Simulation summary

We ran r²SCAN on AcS3 [P63/m] and found that its formation enthalpy is -0.91 eV per atom.

We ran r²SCAN on BaRh4Sn6 [P-6m2] and found that its formation enthalpy is -0.50 eV per atom.